First-principles data

When In2GaPAs2 [I-4m2, No. 119] is calculated with PET-MAD-S 1.6 (machine-learned potential), the G_H is 31.11 GPa, the Hill-averaged Young's modulus is 79.63 GPa, the elastic tensor component C11 is 107.3 GPa, the elastic tensor component C12 is 25.21 GPa, the elastic tensor component C13 is 47.31 GPa and the elastic tensor component C33 is 88.79 GPa.
When CaAl2B2O7 [R32, No. 155] (at 8 GPa) is calculated with DFT-r2SCAN, the atomic volume is 12 Å3/atom.
When IrPt [I4_1/amd, No. 141] is calculated with DFT-r2SCAN, the bulk resistivity × MFP, basal plane is 4.785 10⁻¹⁶ Ω m² and the ρλ figure of merit for c-axis transport is 8.675 10⁻¹⁶ Ω m².
We ran rVV10 on Ti3S2Te4 [P3m1, No. 156] and found that its electronic density of states near the Fermi level (within about 0.2 eV) is 0.522 states/eV per atom, its G_H is 18.63 GPa, its Hill-averaged Young's modulus is 47.14 GPa, its elastic tensor component C11 is 87.61 GPa, its elastic tensor component C12 is 26.20 GPa and its elastic tensor component C13 is 14.53 GPa.